First-principles data

DFT-PBE predicts that trigonal Co2Fe (P-3m1) has an average DOS within approximately ±0.2 eV of the Fermi level of 0.978 states/eV per atom, a ⟨vF⟩ of 3.111 10⁵ m/s, a spin polarisation near the Fermi level of -63.83 % and a maximum local spin moment of 2.501 μ_B. DFT-PBEsol predicts that the (110) surface plane of Pd (palladium) (4.1 Å film) has an average DOS within approximately ±0.2 eV of the Fermi level of 2.705 states/eV per atom. DFT-r2SCAN predicts that Ag (silver) has an average DOS within approximately ±0.2 eV of the Fermi level of 0.263 states/eV per atom and a ⟨vF⟩ of 14.52 10⁵ m/s. DFT-r2SCAN predicts that the rhombohedral Ni3Hf(0001) surface (R-3m) (6.3 Å film) has an average DOS within approximately ±0.2 eV of the Fermi level of 0.872 states/eV per atom. DFT-PBE gives the orthorhombic Mn2WB4(010) surface (Immm) (6.2 Å film) an average DOS within approximately ±0.2 eV of the Fermi level of 0.426 states/eV per atom, a spin polarisation near the Fermi level of 18.19 % and a maximum local spin moment of 2.703 μ_B. DFT-r2SCAN gives the tetragonal SnNi2LaSi(100) surface (I4mm) (6.4 Å film) an average DOS within approximately ±0.2 eV of the Fermi level of 0.737 states/eV per atom. DFT (LDA) gives the (111) surface plane of awaruite (FeNi3) (8.0 Å film) an average DOS within approximately ±0.2 eV of the Fermi level of 0.835 states/eV per atom and a maximum local spin moment of 2.792 μ_B. LDA (VWN) gives a sheet of HfTiS2Se2 (Cm) (2 layers) (remark: doubtful) an average DOS within approximately ±0.2 eV of the Fermi level of 0.112 states/eV per atom.